Calculated properties

When the product complex of the gas-phase ligand exchange Pt(MeCp)(CH3)3 + TiCl4 → Pt(MeCp)(CH3)2Cl + Ti(CH3)Cl3 (S = 0) is calculated with r²SCAN-D4//ωB97X-D3(BJ) (remark: not checked against measurements), the ΔH(298 K) relative to separated reactants is 48.5 kJ/mol.